Calculated properties

LAK on r²SCAN geometries predicts that a Ga atom (neighbours O at 1.84, 1.84 and 1.91 Å; H at 1.61 Å; nearest metal Ga at 3.20 Å; 1.61 Å from the defect) at an O vacancy holding one H (charge 0; as H on metal; the missing O was bonded to 1 In and 2 Ga; nearest metals Ga at 1.8 Å, In at 2.1 Å, Ga at 2.8 Å, In at 3.5 Å and Ga at 3.7 Å) in amorphous In-Ga-O with In:Ga = 1:1 (remark: a learned potential made the glass; it may ionize in a larger cell; this form is never the stable one in HSE06) has a Ns↑ − Ns↓ in the atom's PAW sphere of 0.002 electrons, an atomic p spin population (PAW sphere) of 0.007 electrons and an atomic d spin population ρd within the PAW radius of 0.000 electrons. LAK on r²SCAN geometries gives an In atom (neighbours O at 2.03, 2.12, 2.13 and 2.29 Å; H at 1.88 Å; nearest metal In at 3.10 Å; 1.88 Å from the defect) at an O vacancy holding one H (charge 0; as H on metal; the missing O was bonded to 3 In; nearest metals In at 2.3 Å, In at 2.3 Å, In at 3.0 Å, Zn at 3.2 Å and Ga at 3.2 Å) in low-density amorphous InGaZnO4 (4.75 g/cm³) (remark: a learned potential made the glass; this form is never the stable one in HSE06) a Ns↑ − Ns↓ in the atom's PAW sphere of -0.003 electrons, an atomic p spin population (PAW sphere) of -0.002 electrons and an atomic d spin population ρd within the PAW radius of 0.002 electrons. LAK on r²SCAN geometries predicts that a Ga atom (neighbours O at 1.87, 1.88 and 1.90 Å; nearest metal Ga at 2.86 Å; 1.7 Å from the defect) with the most spin in its sphere at an O vacancy with one H 2.9 Å away (charge 0; as H on metal; the missing O was bonded to 3 Ga; the metals nearest to the vacant site are Ga at 1.7 Å, Ga at 1.8 Å, Ga at 2.2 Å, Ga at 3.4 Å and Ga at 3.4 Å) in amorphous Ga-Zn-O with Ga:Zn = 5:1 (remark: a learned potential made the glass; this form is never the stable one in HSE06) has a Ns↑ − Ns↓ in the atom's PAW sphere of 0.123 electrons, an atomic p spin population (PAW sphere) of 0.108 electrons and an atomic d spin population ρd within the PAW radius of 0.010 electrons. r²SCAN gives a Ga atom (neighbours O at 1.88 and 1.90 Å; H at 1.62 Å; nearest metal Zn at 3.07 Å; 1.62 Å from the defect) with the most spin in its sphere at an O vacancy with one H 2.8 Å away (charge 0; as H on metal; the missing O was bonded to 2 In and 1 Ga; the metals nearest to the vacant site are Ga at 1.8 Å, Ga at 2.3 Å, In at 2.4 Å, Zn at 2.5 Å and In at 2.9 Å) in amorphous In-Ga-Zn-O (In:Ga:Zn = 4:2:3) (remark: a learned potential made the glass; it may ionize in a larger cell; this form is never the stable one in HSE06) a Ns↑ − Ns↓ in the atom's PAW sphere of 0.126 electrons, an atomic p spin population (PAW sphere) of 0.127 electrons and an atomic d spin population ρd within the PAW radius of 0.000 electrons. HSE06 on r²SCAN geometries predicts that an O atom (neighbours Ga at 1.82 Å (which has 3 O), In at 2.19 Å (6 O), In at 2.24 Å (6 O), In at 2.56 Å (6 O); 2.87 Å from the defect) at an O vacancy (charge +1; the missing O was bonded to 2 In and 1 Ga; nearest metals Ga at 1.7 Å, In at 2.3 Å, In at 2.4 Å, In at 3.1 Å and Ga at 3.5 Å) in amorphous In-Ga-O with In:Ga = 3:1 (remark: a learned potential made the glass; this form is never the stable one in HSE06) has a Ns↑ − Ns↓ in the atom's PAW sphere of 0.004 electrons and an atomic p spin population (PAW sphere) of 0.062 electrons. HSE06 on r²SCAN geometries gives a Ga atom (neighbours O at 1.87, 1.87, 2.07 and 2.12 Å; nearest metal Ga at 2.97 Å; 3.71 Å from the defect) with the most spin in its sphere at an O vacancy holding one H (charge 0; as H on metal; the missing O was bonded to 1 In and 2 Ga; nearest metals Ga at 1.8 Å, Ga at 2.2 Å, In at 2.2 Å, Ga at 2.9 Å and Ga at 3.3 Å) in amorphous In-Ga-O with In:Ga = 1:5 (remark: a learned potential made the glass; it may ionize in a larger cell; this form is never the stable one in HSE06) a Ns↑ − Ns↓ in the atom's PAW sphere of 0.155 electrons, an atomic p spin population (PAW sphere) of 0.110 electrons and an atomic d spin population ρd within the PAW radius of 0.011 electrons.